Fe3Ir5 [Cmmm]
functional: r2SCAN meta-GGA
modulus of elasticity in shear: 140 GPa
modulus of elasticity in tension: 359 GPa

Ti3GeO8 [Cmmm]
functional: r2SCAN meta-GGA
formation enthalpy: -2.92 eV/atom

Au2RuSn [P4/mmm]
functional: r2SCAN meta-GGA
theoretical density: 14.88 g/cm^3
energy of cohesion: 3.99 eV/atom
DOS(E_F): 0.412 per eV per atom

HfWO4 [Cmmm]
functional: r2SCAN meta-GGA
remark: the magnetic order is undecided
total magnetic moment per atom: 0.00 μB per atom

K3Mg2H7 [I4/mmm]
functional: r2SCAN meta-GGA
modulus of elasticity in shear: 23 GPa
modulus of elasticity in tension: 54 GPa

KSrP [Pnma]
functional: diffusion Monte Carlo on cohesion (with LDA's fixed nodes, against r²SCAN)
cohesive energy correction ΔE_coh from diffusion quantum Monte Carlo: -0.08 eV/atom

K2NiH5 [P4/mmm]
functional: r2SCAN meta-GGA
calculated minimum direct energy gap: 0.38 eV

thortveitite-type indium digermanate [C2/m], (111) surface plane
functional: r2SCAN meta-GGA
surface energy: 1.06 J/m²

CrRh5 [Cmmm]
functional: r2SCAN meta-GGA
atomic volume: 13.6 Å³ per atom

LiTeO2Br [P21/m]
functional: diffusion Monte Carlo on cohesion (with LDA's fixed nodes, against r²SCAN)
cohesive energy correction ΔE_coh from diffusion quantum Monte Carlo: -0.09 eV/atom

Fe3CoGa [Cm], (112) surface
functional: r2SCAN meta-GGA
surface energy: 2.11 J/m²

Mg5SeS4 [I4/mmm], (001) surface
functional: r2SCAN meta-GGA
surface energy: 0.39 J/m²